* HfO2 in the tetragonal P42/nmc phase with 6.25% cerium substitution on the cation sublattice, clamped to the polar phase's (001) plane at -3% biaxial strain, in its own lowest orientation, one quasi-random Hf30Ce2O64 cell: r2SCAN+rVV10 effective coordination number of Ce 7.4, mean bond length of Ce 2.270 Å, effective coordination number of Hf 6.5, mean bond length of Hf 2.123 Å, effective coordination number of O 3.3, mean bond length of O 2.130 Å
* SiHMe3 adsorbed on bare monoclinic HfO2(-111), coverage 0.76 per nm², intact: r2SCAN+rVV10 deformation energy of the surface 0.14 eV, deformation energy of the adsorbate 0.09 eV, interaction energy of the deformed adsorbate and surface -1.15 eV, nonlocal dispersion term of the adsorption energy -0.42 eV
* the aqueous cleavage of the Ge-H bond of GeH(SiH3)(OH)-H (a cluster model of SiGe) by HF, 3 further explicit waters, etchant at 1 mol/L, associative path: ωB97M-V/C-PCM//B3LYP-D4 (remark: this method missed its lab check; the change with temperature is unreliable; ωB97M-V's barriers for Ge and SiGe are far above those from measured etch rates) log10 of the Eyring rate per bond in s⁻¹ (80 °C, 1 mol/L of etchant) -8.1
* an adlayer of RhCp on Si-terminated MnP-type RhSi(011) (axes b < a < c), 1.58 nm² cell: optB88-vdW//rev-vdW-DF2 (remark: not checked against measurements; the surface itself rearranges) mean formation energy per adsorbate (4.4 per nm², against Rh(s), CH4(g) and H2(g)) 5.07 eV
* the reaction MoH2(Cp)* → MoH(Cp)* + H* on Mo(321): rev-vdW-DF2 (remark: this method missed its lab check; the barrier may be far too high, as the path may not begin at the reactant's lowest pose) activation barrier from the adsorbed reactant 0.41 eV
* monoclinic arsenic triselenide [P21/c], Ga_As, on the 4e site with 3 Se neighbours at a mean 2.42 Å: r2SCAN+rVV10 with HSE06 band edges (remark: a lower state may be missing; such peaks were too low in GaN) emission peak if radiative (hole capture at charge -2) 1.07 eV
* rutile titanium dioxide, Mo_Ti: HSE06 distance from the Mo atom to its nearest neighbour, O (charge +2) 1.87 Å, displacement of the Mo atom from the lattice site (charge +2) 0.02 Å, distance from the Mo atom to its nearest neighbour, O (charge +1) 1.88 Å, displacement of the Mo atom from the lattice site (charge +1) 0.02 Å, distance from the Mo atom to its nearest neighbour, O (charge 0) 1.98 Å, displacement of the Mo atom from the lattice site (charge 0) 0.00 Å
* the gas-phase reaction HfI4 + Si(OH)3(Si(OH)3) → Hf(Si(OH)3)I3 + SiI(OH)3, second reactant: a molecular model of an oxygen vacancy, which is an Si-Si bond; surface modeled: silica: ωB97M-V//ωB97X-D3(BJ) (remark: another of the model's groups binds in the highest saddle, which may lie too low) Eckart tunneling factor at the highest transition state (100 °C) 1, Eckart tunneling factor at the highest transition state (200 °C) 1, Eckart tunneling factor at the highest transition state (300 °C) 1, Eckart tunneling factor at the highest transition state (400 °C) 1